compound & space group & case & functional & remark & result \\
\hline
third transition state in the aqueous cleavage of the Si-Si bond of SiF-Si at a corner of a ten-atom cage cut from silicon and capped with H, as on a (111) face (a cluster model of silicon) by HF2⁻ with NH4⁺ & - & 3 further explicit waters, etchant at 1 mol/L, its parts already together, associative path; at this point: 2 H transfers & ωB97M-V/SMD//B3LYP-D4 & - & Wiberg bond order (WBO) of the silicon–silicon bond to the leaving group 0.03; net atomic charge of the silicon centre from intrinsic atomic orbitals 1.15 e; charge of the departing Si atom in the intrinsic atomic orbital basis -0.06 e \\
bare Ta(110) substrate & - & ordered monolayer of the alkyne C12H5F17 (R-C≡CH → RCC* + ½ H2, R = 1H,1H,2H,2H-perfluorodecyl), molecular coverage 3.26 nm⁻², 1 per periodic cell & optB88-vdW on rev-vdW-DF2 geometries & not checked against measurements; noisy by about 0.05 eV & WF of the uncoated surface 4.97 eV \\
InGaZnO4 & - & recoiling O atom, layered, Ga/Zn-ordered structure, axes b < a < c, bonded to 2 Ga and 2 Zn, 182-atom cell at 0 K, kicked about 3° off [-100], 58° from pointing at a bonded neighbour, on a line that passes 0.5 Å from the Ga atom 3.9 Å ahead & r2SCAN molecular dynamics & - & highest kinetic energy reached by any atom except the primary knock-on atom after a recoil of 11.9 eV 0.7 eV; highest kinetic energy reached by any atom except the primary knock-on atom after a recoil of 14.3 eV 0.8 eV; highest kinetic energy reached by any atom except the primary knock-on atom after a recoil of 17.2 eV 1.8 eV; highest kinetic energy reached by any atom except the primary knock-on atom after a recoil of 20.6 eV 3.3 eV \\
anatase TiO2(001) hydroxylated to 4.7 terminal OH groups/nm² & - & surface Ti atom (bonded to 6 O; 1.4 Å below the adsorbate-free surface's top heavy atom) beside the adsorbed product of the step O-Ti(OEt)3* + H2O → O-Ti(OH)(OEt)2* + EtOH (earlier: Ti(OEt)4 monomer binds at O-H and loses OEt as EtOH), adsorbate coverage of 0.78 per nm² & HSE06 ΔSCF on r2SCAN+rVV10 geometries & its lab check passed, but had no case like this; the real surface's full reconstruction is left out; the product may have lower forms; less sure for a transition metal in a compound & Ti 2p3/2 CLS relative to the substrate component -0.49 eV \\
water attack on cluster-modeled SiCN (SiF3-N(CH3)2) with Si-N bond rupture in aqueous solution & - & 3 additional explicit water molecules, pure water, associative mechanism & ωB97M-V/SMD//B3LYP-D4 & this method missed its lab check & ΔG(separated reactants → reactant complex) at 25 °C 22.0 kJ/mol; ΔG‡(TS1) vs. separated reactants (Si–O formation, 25 °C) 38.7 kJ/mol; Gibbs free energy at 25 °C of adduct intermediate Int1 referenced to the infinitely separated reactants 24.0 kJ/mol; ΔG of the second intermediate vs. separated reactants (adduct, 25 °C) 29.8 kJ/mol; ΔG(INT3, adduct) vs. separated reactants at 25 °C -57.4 kJ/mol; free energy of transition state TS4 relative to the separated reactants, Si-N cleavage and transfer of 2 H, 25 °C -13.6 kJ/mol \\
amorphous gallium zinc oxide with an atomic Ga:Zn ratio of 1:5 & - & O atom (bonded to 1 Ga and 3 Zn at 1.90 to 2.18 Å), defect-free, melt-quenched sample 7 & r2SCAN with semicore states & such values missed their lab check; a learned potential made the glass & ¹⁷O quadrupolar coupling constant C_Q -4.06 MHz \\
Pd interstitial within a freestanding 2H-MoSe2 monolayer & - & - & HSE06 hybrid DFT & - & lowest-energy charge state for a mid-gap Fermi level 0.00 e; stable charge state, max. 1 e; lowest stable charge state -1 e \\
the reaction CoCp(CO)2* → CoCp(CO)* + CO* on Si-terminated CoSi2(111) precovered with 8.1 Cl per nm² & - & 1.49 nm² cell & rev-vdW-DF2 & this method missed its lab check on clean surfaces' barriers; the surface itself rearranges; it binds differently on the clean surface & change in transition-state energy from the clean surface, with both energies relative to the gas 1.54 eV \\
alpha-Al2O3 & R-3c, No. 167 & Al-site Hf paired with O-site F (HfAl–FO), charge -2, atom: F with 2 Al at 1.82 to 1.93 Å, 5 O at 2.16 to 2.36 Å and 1 Hf at 2.18 Å, part of the defect & r2SCAN meta-GGA & - & F Bader charge q (ground state) -0.92 e \\
a-Zr2Al2O7 & - & reaction Zr-O + NH3 → Zr-NH2 + H-O of one molecule with one Zr-O bond, a single bond of length 2.17 Å selected for low TS energy, target Zr bound to 7 O, departing O bound to 1 Al plus 2 Zr at 99° and 138° from the bond & r2SCAN on r2SCAN+rVV10 geometries & barely checked against measurements; a learned potential made the glass; probably about 0.2 eV too low, to judge by coupled cluster on molecules; the search is unsure in glasses with a metal; the attacked bond doesn't fully break & reaction barrier measured from the free molecule and the empty glass 1.37 eV; activation energy E_a from the lowest-energy pre-reaction state at the bond 1.27 eV \\
adsorbate-free Cu(111) & - & surface Cu atom (bonded to 9 Cu, and to O of the adsorbate; 0.1 Å above the adsorbate-free surface's top heavy atom; one of 3 alike) beside intact adsorbed Ge(OMe)4, adsorbate coverage of 1.14 per nm² & r2SCAN ΔSCF on r2SCAN+rVV10 geometries & its lab check passed, but had no case like this; at best metastable, as a reacted form is lower & Cu 2p3/2 binding energy (referenced to the Fermi level, calibrated to one measured line) 932.38 eV; Cu 2p3/2 CLS relative to the substrate component -0.43 eV; initial-state contribution to the Cu 2p3/2 core-level shift relative to the substrate peak -0.33 eV; core-hole screening contribution to the Cu 2p3/2 BE shift relative to the substrate signal -0.10 eV \\
bare Rh(111) & - & band of the C-H stretch of CH3 bonded to C (mixed with the C-H stretch of CH2 bonded to C and two Rh; the higher in wavenumber of 2 such; one mode per cell) at the reacting site before the step Et* + H* → C2H6 (earlier: C2H6 dissociates at a bond to H), 1.0 nm² cell & DFT (PBEsol) & such values missed their lab check in r2SCAN+rVV10 & harmonic frequency 2933 cm^-1 \\
SiH2I on Si-terminated NbSi2(10-12) with 16.3 F atoms per nm² preadsorbed & - & slab area 1.53 × 10⁻¹⁴ cm² per cell & rev-vdW-DF2 & the surface itself rearranges; the layer rearranges into a higher form than its reference, and a lower one may exist; an adsorbed state may be short-lived; the layer has a lower arrangement that the search missed; may include a further rebuilding of the surface & net charge of the adsorbed species by Bader analysis 0.17 e; adsorption-induced work function shift Δφ -0.26 eV; highest unscaled harmonic adsorbate frequency ω_max 2158 cm^-1 \\
amorphous indium gallium oxide with an atomic In:Ga ratio of 2:1 & - & O atom (bonded to 4 In; 3.47 Å from the defect) at interstitial H (charge -1; as a hydroxyl; nearest metals In at 2.6 Å, In at 2.8 Å, In at 2.8 Å, In at 2.8 Å and Ga at 2.8 Å) & r2SCAN meta-GGA & not checked against measurements; a learned potential made the glass; metals trap two of the electrons, and in HSE06 such forms are almost never as stable as charge +1; includes a lasting rearrangement of the glass; without the cell's charged background, about 0.2 eV higher per unit of positive charge; with the core hole its sign may differ & O 1s XPS binding energy shift (initial-state approximation) referenced to the mean of all O sites in the defect-free film -0.21 eV; change in the atom's initial-state O 1s binding energy on introducing the defect -0.67 eV \\
H2 on Si-terminated NiSi2(111) with 7.8 H atoms per nm² preadsorbed & - & slab area 1.15 × 10⁻¹⁴ cm² per cell & r2SCAN+rVV10//rev-vdW-DF2 & the same calculation in rev-vdW-DF2 missed its lab check on clean surfaces & adsorbate binding energy (negative = attractive) -0.03 eV; E_ads − E_ads(clean surface), positive if weaker 0.01 eV \\
TiSi2 & Fddd, No. 70 & Ti-site vanadium & optB86b-vdW on r2SCAN geometries & not checked against measurements & solution energy of V relative to bulk V and bulk Ti 0.35 eV \\
amorphous indium zinc oxide (In:Zn = 1:2 in atomic ratio) with interstitial oxygen & - & - & DD-PBE0 & a learned potential made the glass; not checked against measurements; it may sooner change its charge at some sites; a lower hop is often missed & standard deviation over sites of the lowest single-hop barrier (charge -2, the spare oxide ion moves on) 0.36 eV \\
adsorbate-free Co(0001) & - & N atom (in CH3N; bonded to C, and to 3 Co of the surface) of the adsorbed product of the step NMe2* → NMe* + CH3* (earlier: NMe2 is adsorbed alone), adsorbate coverage of 1.19 per nm² & r2SCAN on r2SCAN+rVV10 geometries & the product may have lower forms & ground-state q_Bader(N) -1.15 e; net Bader charge of the core-ionized nitrogen atom, core-hole charge included -1.15 e; ground-state local spin moment of N 0.16 μ_B; on-site spin magnetic moment μ_s of N (XPS final state, with core hole) 0.12 μ_B; increase in the adsorbate's Bader electron population with the core hole (an overestimate of the charge transfer) 0.88 \\
an O vacancy near the interface of SiO2 on Si(001) (model 3) & - & 0.9 Å into the Si from interface 1, total charge 0, reaction: Si-Si + H2O → Si-OH + H-Si & r2SCAN+rVV10 & one path at one site in one model; the bonds that change differ from those named; the reactants have a lower arrangement; not checked against measurements & relative energy of the initial state (zero: separated neutral site and H2O gas molecule) -0.30 eV \\
C on O's site with added H near the interface of amorphous SiO2 on β-Ga2O3(-201) & - & interface 1, 3.2 Å deep in β-Ga2O3 & HSE06 hybrid DFT & one site in one model; the passivant doesn't stay bonded at the defect; its depth differs with its charge & total spin moment in charge state +7 0.00 μ_B \\
RuAl & Pm-3m & interstitial Br, most stable site, Br next to 2 Al and 4 Ru, host Al displaced off the lattice sites, Br taken from HBr with release of H2 & PBEsol on rescaled r2SCAN geometries & not checked against measurements; the small cell strains the interstitial, raising its energy & solution energy without ZPE correction 7.10 eV; ΔE_sol (with r2SCAN ZPE correction) 7.12 eV \\
CH3CH2I* → C2H5* + I* on Mo(110) already carrying 10.7 × 10¹⁴ F adatoms/cm² & - & slab area 1.12 × 10⁻¹⁴ cm² per cell & harmonic transition-state theory on RPBE//rev-vdW-DF2 & the layer rearranges into a higher form than its reference, and a lower one may exist; the layer has a lower arrangement that the search missed; further bonds break past the saddle & log10 of the site-normalized backward rate constant in s⁻¹ at unit coverages, 300 °C 0.1 \\
SiH2CH3 adsorbed on Ni/Si-terminated NiSi(111) precovered with 1.3 iPr-amd per nm² & - & 1.54 nm² cell, iPr-amd: N,N'-diisopropylacetamidinate & RPBE//rev-vdW-DF2 & the same calculation in rev-vdW-DF2 missed its lab check on clean surfaces; the clean surface's cell may differ in width & E_ads − E_ads(clean surface), positive if weaker 0.57 eV \\
Ge-substituted GaSb (F-43m, Ga-site dopant fraction 6.25%, dopant concentration 1.1×10²¹ cm⁻³) & - & periodic doping, neutral charge state, lattice vectors held at pristine r2SCAN+rVV10 values, SOC off & r2SCAN meta-GGA & the same calculation in HSE06 missed its lab check; the sampled k-points may miss some valleys & increase in the optical gap ΔE_g,opt (undoped host, equal electron density in jellium) 0.699 eV; m*_opt (undoped host + jellium, same electron concentration) 0.204 m_0; bare free-carrier plasmon energy of the impurity-free host with the same number of added electrons in jellium 2.73 eV \\
near-interface N_O in an a-HfO2/a-InGaZn4O7 stack & - & z = 2.8 Å into a-HfO2 (z = 0 at interface 2), bonding neighbors: 3 Hf, 1 Zn & TASK & one site in one model; a metastable level in HSE06; includes a wider rearrangement of the stack; not converged with the cell's size; the same calculation in HSE06 missed its lab check & trap energy E_T − E_V for the +5/+4 transition, with respect to the a-InGaZn4O7 valence band 1.16 eV; trap energy E_T − E_V for the +4/+3 transition, with respect to the a-InGaZn4O7 valence band 0.89 eV; trap energy E_T − E_V for the +1/0 transition, with respect to the a-InGaZn4O7 valence band 1.49 eV \\
amorphous indium gallium oxide with an atomic In:Ga ratio of 1:5 & - & hydroxyl's O at interstitial H (charge +1) & LAK on r2SCAN geometries & such values missed their lab check; a learned potential made the glass; some sites include a lasting rearrangement of the glass & average absolute ¹⁷O quadrupole coupling constant C_Q for the 9 sites where O is bonded to 1 In and 1 Ga 5.70 MHz; average absolute ¹⁷O quadrupole coupling constant C_Q for the 4 sites where O is bonded to 1 In and 2 Ga 4.77 MHz \\
hydroxylated monoclinic HfO2(-111), with 2.3 terminal OH and 2.3 bridging OH per nm² & - & band of the Hf-O stretch of O bonded to Hf and Mo (mixed with the Mo-O stretch of O bonded to three Hf and Mo; the higher in wavenumber of 2 such; one mode per cell) at the reacting site after the step O-MoO2Cl* + H2O → O-MoO2(OH)* + HCl (earlier: MoO2Cl2 binds at O-H and loses Cl as HCl), 1.3 nm² cell & r2SCAN+rVV10 & not checked against measurements; the product may have lower forms & infrared band strength per cell for out-of-plane polarisation 31 km/mol \\
interstitial Rh in amorphous As2Se3 & - & charge state +1, E_F at midgap, averaged over the lowest-energy site of each cell & r2SCAN meta-GGA & not checked against measurements; a learned potential made the glass; the guest binds to a flaw of the glass in some cells & heat of solution relative to bulk Rh -0.42 eV; solution energy relative to a free Rh atom -5.83 eV \\
intermediate in the aqueous cleavage of the Si-C bond of SiF3-CH2OH (a cluster model of a low-k film, as made or after a plasma) by HF & - & 3 further explicit waters, etchant at 1 mol/L, associative path; at this point: adduct & B3LYP-D4/C-PCM & - & internuclear distance of the scissile Si–C bond to the leaving group 1.890 Å \\
reaction AlH2(N(CH3)2)* → AlH(N(CH3)2)* + H* on Al/Cu-terminated η2-CuAl(001) (axes b < c < a) & - & - & rev-vdW-DF2 & this method missed its lab check & activation energy (E_a) relative to the adsorbed reactant state 0.66 eV; E_TS relative to the gas-phase reactant -1.93 eV \\
W_Hf substitutional defect near the interface of amorphous HfO2 on 1L WSe2 & - & at a depth of 1.8 Å in amorphous HfO2 from interface 1, 5-fold coordinated by O & TASK & one site in one model; includes a wider rearrangement of the stack; not converged with the cell's size; the same calculation in HSE06 missed its lab check & U_eff = E(q+1) + E(q−1) − 2E(q) at q = 0 0.24 eV; U_eff = E(q+1) + E(q−1) − 2E(q) at q = -1 0.05 eV \\
amorphous 1:1:4 indium-gallium-zinc oxide & - & O atom (bonded to 1 In, 1 Ga and 2 Zn; 3.19 Å from the defect) at interstitial H (charge +1; as a hydroxyl; nearest metals Zn at 2.4 Å, Zn at 2.5 Å, Zn at 2.5 Å, Zn at 2.7 Å and In at 3.2 Å) & r2SCAN meta-GGA & not checked against measurements; a learned potential made the glass; without the cell's charged background, about 0.2 eV higher per unit of positive charge; with the core hole its sign may differ & O 1s XPS binding energy shift (initial-state approximation) referenced to the mean of all O sites in the defect-free film 0.33 eV; change in the atom's initial-state O 1s binding energy on introducing the defect 0.13 eV \\